HISS run on monoclinic HfO2 [P2_1/c, no. 14], nearest-neighbor La(Hf)–C(O) pair, on the O site with 3 Hf neighbours at a mean 2.08 Å, net spin 0 μB at charge +3 and 1 μB at charge +2 (remark: it has rearranged away from the named sites) finished: ΔQ (+3/+2) = 2.68 amu^½ Å, largest shift in atomic position between the relaxed +3 and +2 charge states = 0.20 Å
HSE run on alpha-Al2O3, As(Al) defect, net spin 0 μB at charge 0 and 1 μB at charge -1 finished: ΔQ (0/-1) = 4.90 amu^½ Å, largest shift in atomic position between the relaxed 0 and -1 charge states = 0.53 Å
HISS run on diamond cubic Si [Fd-3m], Sb on Si's site next to interstitial Si, net spin 0 μB at charge +3 and 1 μB at charge +2, in a metastable form at charge +2 (remark: the pair isn't bound at some charges) finished: ΔQ (+3/+2) = 2.85 amu^½ Å, largest shift in atomic position between the relaxed +3 and +2 charge states = 0.48 Å
HSE run on α-quartz SiO2 [P3_221, no. 154], nearest-neighbor Li(i)–S(O) pair, net spin 0 μB at charge +1 and 1 μB at charge 0 (remark: one charge is never the lowest (negative U); the pair isn't bound at some charges) finished: ΔQ (+1/0) = 7.56 amu^½ Å, largest shift in atomic position between the relaxed +1 and 0 charge states = 1.02 Å
DD-r2SCAN run on wurtzite GaN [P6_3mc, no. 186], nearest-neighbor Va(N)–Be(Ga) pair, net spin 0 μB at charge +2 and 1 μB at charge +1 (remark: one charge is never the lowest (negative U)) finished: ΔQ (+2/+1) = 4.06 amu^½ Å, largest shift in atomic position between the relaxed +2 and +1 charge states = 0.27 Å